| Formula | Symmetry | Case | Theory | Remark | Result |
|---|---|---|---|---|---|
| InGaZnO<sub>4</sub> in the amorphous state | - | O atom (bonded to 2 In and 1 Ga; 3.26 Å from the defect) at interstitial H (charge +1; as a hydroxyl; nearest metals In at 2.6 Å, In at 2.6 Å, In at 2.8 Å, Ga at 3.3 Å and In at 3.3 Å) | HSE06 on r2SCAN geometries | such values missed their lab check; a learned potential made the glass | quadrupole coupling C_Q of ¹⁷O 3.53 MHz |
| CuAu-I ordered InGaAs2 | P-4m2 | Tc on Ga's site, net spin 1 μB at charge +1 and 0 μB at charge 0 | HISS | this method missed its lab check | transition level above valence band (+1/0) 0.29 eV; transition level below conduction band (+1/0) 0.65 eV |
| reaction Ru(Me-amd)* + H* → Ru* + HMe-amd* on Ru(10-11) | - | HMe-amd: N,N'-dimethylacetamidine, Me-amd: N,N'-dimethylacetamidinate | r2SCAN+rVV10//rev-vdW-DF2 | the same calculation in rev-vdW-DF2 missed its lab check; the saddle is only one stage's, and another may be higher; DFT didn't follow the whole path | activation barrier from the separately adsorbed reactants 1.75 eV |
| wurtzite GaN with Sc on 8.33% of the cation sites | - | (0001) film at 0% biaxial strain, one quasi-random Ga44Sc4N48 cell | r2SCAN+rVV10 | - | mean Born effective charge of Ga (perpendicular to c) 2.65 e; mean Born effective charge of Ga (along c) 2.78 e; mean Born effective charge of Sc (perpendicular to c) 2.98 e; mean Born effective charge of Sc (along c) 3.24 e; mean Born effective charge of N (perpendicular to c) -2.68 e; mean Born effective charge of N (along c) -2.82 e |